Calculated properties

| compound | method | remark | thermodynamic threshold (T = 0 K) [eV] |
|---|---|---|---|
| the gas-phase dissociative ionization e⁻ + YCl2(NCO) → YCl2 + NCO⁺ + 2 e⁻ | PBE0-D3(BJ)//ωB97X-D3(BJ) | not checked against measurements | 16.96 |